Calculated properties

BaSb2Te4 [Fdd2]; r²SCAN+rVV10; conduction-band effective mass: 0.74 m₀
NbW5Mo4 [P4/mmm]; r²SCAN; free-carrier plasma frequency: 6.50 eV; r.m.s. Fermi speed: 7.46 ×10⁵ m/s; interconnect figure of merit ρλ: 9.50 ×10⁻¹⁶ Ω m²; min. plasma freq.: 6.06 eV; ħω_p (max): 6.72 eV; product of resistivity and electron mean free path along the most favourable axis: 8.96 ×10⁻¹⁶ Ω m²
Ni5GeP2 [Immm]; r²SCAN; incompressibility: 179 GPa
Y3S4 [I4/mmm]; r²SCAN; wavelength of the reflectance dip: 710 nm; reflectivity at the bottom of the spectral dip: 5 %